Calculated properties

With DFT-r2SCAN, we obtain for Zr5Ni2Al (space group No. 139) a field gradient Vzz (Ni) of -0.88 ×10²¹ V/m², a field gradient's asymmetry (Ni) of 0.00, a quadrupole coupling size (Ni) of 3.43 MHz, a highest NQR line (Ni) of 1.72 MHz, a field gradient Vzz (Al) of 0.18 ×10²¹ V/m² and a field gradient's asymmetry (Al) of 0.00.

Calculations on Sr2GaTaO6 (space group C2/m) with DFT-r2SCAN yield a field gradient Vzz (Sr) of -1.45 ×10²¹ V/m², a field gradient's asymmetry (Sr) of 0.47, a quadrupole coupling size (Sr) of 10.7 MHz, a highest NQR line (Sr) of 1.75 MHz, a field gradient Vzz (Ga) of 0.21 ×10²¹ V/m² and a field gradient's asymmetry (Ga) of 0.39.

Calculations on AuSbI4 (space group No. 15) with r2SCAN+rVV10 yield a field gradient Vzz (Sb) of 1.59 ×10²¹ V/m², a field gradient's asymmetry (Sb) of 0.05, a quadrupole coupling size (Sb) of 20.9 MHz and a highest NQR line (Sb) of 6.27 MHz.

With DFT-r2SCAN, we obtain for ZrCuIn2 (space group No. 123) a field gradient Vzz (Zr) of 1.07 ×10²¹ V/m², a field gradient's asymmetry (Zr) of 0.00, a quadrupole coupling size (Zr) of 4.56 MHz, a highest NQR line (Zr) of 1.37 MHz, a field gradient Vzz (Cu) of 2.41 ×10²¹ V/m² and a field gradient's asymmetry (Cu) of 0.00.

With DFT-r2SCAN, we obtain for LaAu8Al4 (space group No. 139) a field gradient Vzz (La) of 5.75 ×10²¹ V/m², a field gradient's asymmetry (La) of 0.00, a quadrupole coupling size (La) of 28.7 MHz, a highest NQR line (La) of 6.14 MHz, a field gradient Vzz (Al) of -0.76 ×10²¹ V/m² and a field gradient's asymmetry (Al) of 0.07.

With DFT-r2SCAN, we obtain for Ta3C2 (space group R-3c) a field gradient Vzz (Ta) of 21.3 ×10²¹ V/m², a field gradient's asymmetry (Ta) of 0.74, a quadrupole coupling size (Ta) of 1630 MHz, a highest NQR line (Ta) of 329 MHz, a field gradient Vzz (C) of 0.21 ×10²¹ V/m² and a field gradient's asymmetry (C) of 0.00.

With DFT-r2SCAN, we obtain for Hf3Ti2As3 (space group No. 193) a field gradient Vzz (Hf) of -8.31 ×10²¹ V/m², a field gradient's asymmetry (Hf) of 0.10, a quadrupole coupling size (Hf) of 677 MHz, a highest NQR line (Hf) of 145 MHz, a field gradient Vzz (Ti) of -1.87 ×10²¹ V/m² and a field gradient's asymmetry (Ti) of 0.00.

With DFT-r2SCAN, we obtain for Y(HCO2)3 (yttrium triformate) (space group No. 160) a field gradient Vzz (Y) of -0.111 ×10²¹ V/m², a field gradient's asymmetry (Y) of 0.00, a field gradient Vzz (H) of 2.38 ×10²¹ V/m², a field gradient's asymmetry (H) of 0.06, a quadrupole coupling size (H) of 0.165 MHz and a highest NQR line (H) of 0.126 MHz.

Calculations on NpCuPO (space group No. 129) with DFT-r2SCAN yield a field gradient Vzz (O) of -0.78 ×10²¹ V/m², a field gradient's asymmetry (O) of 0.17, a quadrupole coupling size (O) of 0.486 MHz and a highest NQR line (O) of 0.145 MHz.

With r2SCAN+rVV10, we obtain for Pd3RhSe8 (space group No. 166) a field gradient Vzz (Rh) of 4.13 ×10²¹ V/m² and a field gradient's asymmetry (Rh) of 0.00.

Calculations on BaCu3O4 (space group Cmmm) with DFT-r2SCAN yield a field gradient Vzz (Ba) of -12.6 ×10²¹ V/m², a field gradient's asymmetry (Ba) of 0.03, a quadrupole coupling size (Ba) of 71.9 MHz, a highest NQR line (Ba) of 35.9 MHz, a field gradient Vzz (O) of 7.73 ×10²¹ V/m² and a field gradient's asymmetry (O) of 0.83.

Calculations on CaMgIn3 (space group No. 119) with DFT-r2SCAN yield a field gradient Vzz (Ca) of 1.02 ×10²¹ V/m², a field gradient's asymmetry (Ca) of 0.00, a quadrupole coupling size (Ca) of 1.00 MHz, a highest NQR line (Ca) of 0.215 MHz, a field gradient Vzz (Mg) of -0.92 ×10²¹ V/m² and a field gradient's asymmetry (Mg) of 0.00.